Simulation summary

When a vanadium dopant on an Al site in wurtzite aluminum nitride (space group No. 186) (net magnetization 1 μB (q = +1), 2 μB (q = 0)) is calculated with HSE06 hybrid DFT (remark: such energies were too low in their lab check), the E$_{em}$ for electron capture at q = +1 (vertical, if radiative) is 2.46 eV, the vertical defect-to-conduction-band transition energy, initial charge 0 is 4.11 eV, the E$_{em}$^vert (h⁺ capture, initial q = 0) is 1.48 eV and the vertical optical ionization energy, hole to the valence band, initial charge state +1 is 3.13 eV.